Simulation summary

1. PbSi5N8 (R-3m): PBE0@PBE theoretical band gap 2.88 eV